First-principles data

With LDA, we obtain for the (001) facet of Mo2TiSi6 in C222, orthorhombic (19.5 Å film) a density of states within about 0.2 eV of the Fermi level of 0.439 states/eV per atom.

Calculations on the (11-20) surface of ThAl2 in P6/mmm (11.0 Å film) with BLYP yield a density of states within about 0.2 eV of the Fermi level of 0.713 states/eV per atom.